Computed values

According to CCSD(T)//ωB97X-D3(BJ), gaseous C6H5F (name: fluorobenzene) has an ionisation energy (vertical) of 9.43 eV and an IE_ad of 9.18 eV.